Computed values

antipolar o-HfO₂ (011) film (Pbca, freestanding, 3 cation layers thick), indexed on a 10.0 × 5.2 × 5.0 Å cell, bare
functional: r2SCAN+rVV10
remark: not checked against measurements; the film left that phase as it relaxed, and what it became depends on the search
mean bond length in cation plane 1 from each surface, averaged over both sides: 2.072 Å
mean bond length in cation plane 2 from each surface, averaged over both sides: 2.077 Å

c-BP, substitutional Ge on the P site
functional: r2SCAN
number of singly occupied orbitals in the 0 charge state: 1
number of singly occupied orbitals in the -1 charge state: 0.0
on-site magnetic moment of Ge in the 0 charge state, integrated over the PAW sphere: 0.07 μB

entrance-channel complex of the gas-phase SnCl₄ + SiH₃ → SnCl₃ + SiH₃Cl abstraction, doublet
functional: ωB97X-D3(BJ)
ΔS(298 K, 1 bar) relative to separated reactants: -134.2 J/(mol K)
length of the additional Sn-Si bond between the two reactants: 2.85 Å
Mayer bond order of the extra tin–silicon bond connecting the two reactant fragments: 0.43
Hirshfeld charge of the first reactant fragment: -0.13 e
net spin population on the first reactant fragment: 0.46

CH₃Br_ads on molybdenum (321)
functional: RPBE//rev-vdW-DF2
remark: the same calculation in rev-vdW-DF2 missed its lab check
chemisorption or physisorption energy (negative if bound): -0.41 eV
formation energy taking CH₄(g), HBr(g) and H₂(g) as reference states: 0.43 eV

a free-standing (111) film of 5 cation layers cut from monoclinic (P21/c) Hf0.5Zr0.5O2, Hf and Zr in alternate planes, at +3% biaxial strain, bare
functional: r2SCAN+rVV10
remark: not checked against measurements; the k-mesh can miss a band edge
electron affinity from the bulk CBM, averaged over both surfaces: 2.95 eV

Al(CH₃)₂Cl on Al-terminated γ-TiAl(110)
functional: optB88-vdW//rev-vdW-DF2
remark: the same calculation in rev-vdW-DF2 missed its lab check
chemisorption or physisorption energy (negative if bound): -1.29 eV
reaction energy to form it from solid aluminum and gaseous CH₄, HCl and H₂: -1.36 eV

hydrogen interstitial (H_i) in the vicinity of the SiO₂–4H-SiC(1-100) interface, 5.6 Å into the amorphous SiO2 from interface 2, bonded to 1 O at charge +1, bonded to 1 Si at charge -1
functional: HSE06
remark: one site in one model; a metastable level; the H stays a proton, with its electrons on the stack's own atoms; this method missed its lab check; includes rebonding
ΔQ (0/-1): 7.4 amu^½ Å

reaction Mo((CH3)3CN)2(N(CH3)2)2* → Mo((CH3)3CN)2(N(CH3)2)* + N(CH3)2* on Si-terminated Mo3Si(110)
functional: harmonic transition-state theory on RPBE//rev-vdW-DF2
remark: the barrier may be far too high, as the path may not begin at the reactant's lowest pose; the reactant is unbound in this method, so this means little
log10(k1/s⁻¹), forward step, T = 200 °C: 6.9
log10(k1/s⁻¹), forward step, T = 300 °C: 8.0
log10(k1/s⁻¹), forward step, T = 400 °C: 8.8

H_i near the a-Al₂O₃/bixbyite In₂O₃(001) interface, 7.3 Å into the bixbyite In2O3 from interface 1, bonded to 1 O at charge +1, bonded to 2 In at charge -1
functional: HSE06
remark: one site in one model; its depth differs with its charge; this method missed its lab check
defect effective U parameter centered on charge state 0: -3.15 eV

MoF₆/a-Si₂N₂O (surface groups per nm²: 1.7 NH₂, 3.4 OH, 3.4 NH), coverage 0.85 per nm², intact
functional: ωB97M-V//r2SCAN+rVV10
remark: not checked against measurements; one small patch, and a learned potential made the glass; the surface is metastable, as it has a lower form
E_slab+ads − E_slab − E_ads,free: -0.65 eV

P42/nmc-phase Hf₀.₅Zr₀.₅O₂ whose cation sites are 9.38% Cd and whose O sites are 4.69% vacant, the vacancies compensating the dopant, stress-free, one quasi-random Zr15Hf14Cd3O61 cell
functional: r2SCAN
remark: not checked against measurements; the tetragonal cell is distorted, and is tetragonal only on average; the cell is held, and may deform if free
tr(ε∞)/3: 4.82

pristine TiN(100), reaction [CH3O]* + HfCl4 → Cl* + [CH3O]HfCl3 at a full inhibitor layer of trimethoxy(propyl)silane (bound by Si(nPr)(OMe)3 → SiC5H13O2* + CH3O*; 1.7 per nm²), 1.78 nm² cell, gas at 10 Pa
functional: transition-state theory on optB88-vdW//r2SCAN+rVV10
remark: not checked against measurements; from a constrained structure, not a true saddle; its electronic state is in doubt; the top may be a constrained point on the way into the layer; with estimated vibrations
log10 of the rate constant from the adsorbed state in s⁻¹ at 250 °C: 9.8